Calculated properties

ordered Hg0.5Zn0.5S(010) [Cm, #8], 3.9 Å thin film
functional: r²SCAN
CBM depth below vacuum: 3.89 eV

Ca2AsH(100) [P4/nmm, #129], 8.7 Å thin film
functional: HSE06
CBM depth below vacuum: 1.31 eV

CsAcTe2 [R-3m], (11-20) surface, 7.2 Å film
functional: PBEsol
CBM depth below vacuum: 2.62 eV

Na2Li2SrP2 [R-3m], (11-20) surface, 4.4 Å film
functional: r²SCAN
CBM depth below vacuum: 2.07 eV

MgSnN2 (magnesium tin nitride), film with its surfaces parallel to the (100) planes, t_film ≈ 9 Å, surface ∥ parent {10-10}_hex, Si replacing the outermost Sn
functional: HSE06
CBM depth below vacuum: 3.55 eV

ordered W0.75Mo0.25STe [Cm, #8], isolated sheet, 1 monolayer
functional: optB88-vdW
CBM depth below vacuum: 3.94 eV

lead cadmium tin selenide (Pb2CdSnSe4) [R3m, #160], (11-20) face, 8.4 Å thin film
functional: PBEsol
CBM depth below vacuum: 3.76 eV

La2PdNiSb2 [P-6m2], (11-20) surface, 4.5 Å film
functional: vdW-DF2
CBM depth below vacuum: 4.00 eV